Computed values

Pt₇Ag₂ (space group No. 162) by PBEsol => average volume per atom 15.3 A^3/atom
Sr₂IrN₂ (space group No. 139) by PBEsol => density of states within about 0.4 eV of the Fermi energy 0.560 states/eV per atom
MgAg₂TeSe₄ (110) (space group No. 74), 11.1 Å slab by PBEsol => density of states within about 0.2 eV of the Fermi energy 0.439 states/eV per atom
V₃O₇ (space group No. 59), Vac_V× center (8-fold site), 40-atom simulation cell, O-rich chemical potentials by vdW-DF (remark: doubtful: it includes the strain energy of another functional's geometry) => E_f -0.53 eV
Y₆Rh₅Cu (010) (space group No. 65), 7.2 Å slab by PBEsol+DMFT => largest persistent d-electron local moment in the paramagnet 0.052 Bohr magnetons, largest instantaneous d-electron local moment 1.183 Bohr magnetons, quasi-particle mass in units of the bare band mass 1.040
CsCu3O2 (space group P-3m1), Pt substituting for Cu, 5.56% Pt by optB88-vdW (remark: doubtful: the moment doesn't fit the electron count, so bands are partly filled on this k-mesh) => net magnetic moment of the simulation cell (spin only) 0.557 Bohr magnetons, largest local magnetic moment (spin contribution) 0.188 Bohr magnetons
Sc3Bi2Se (space group C2/m) by LDA => density of states within about 0.4 eV of the Fermi energy 0.465 states/eV per atom
InGaAl₈As₈Sb₂ (space group No. 5) by HSE06 => computed E_g 1.53 eV
stannite Cu2ZnGeS4, B replacing Cu, 1 out of 8 by r2SCAN => substitution energy E_sub 3.24 eV
Cs₂PdS₂ (space group No. 71), Cl_S center, 1 in every 14 substituted by PBEsol => substitution energy E_sub 0.02 eV
K₃YB₂O₆ (space group No. 58), P_O center (site 2 of 2), 1 in every 24 substituted by LDA (remark: doubtful: it includes the strain energy of another functional's geometry) => substitution energy E_sub 7.10 eV
Sr2IrAuIn4 (space group Amm2), (010) surface, 4.5 Å film by PBEsol (remark: doubtful) => density of states within about 0.2 eV of the Fermi energy 0.590 states/eV per atom
La₂GeMoO₈ (space group No. 82), V_Mo× center, 48-site supercell by PBEsol => net magnetic moment of the simulation cell (spin only) 6 Bohr magnetons, largest local magnetic moment (spin contribution) 0.851 Bohr magnetons
MgZrSb (001) (space group No. 139), 7.4 Å slab by r2SCAN+SOC => work function Φ 3.44 eV
CdBr₂ (space group No. 166), sheet, 1-layer by rVV10 => cleavage energy E_cl 0.26 J/m^2
YAlC (110) (space group No. 63), 6.5 Å slab by r2SCAN+SOC => computed E_g 0.00 eV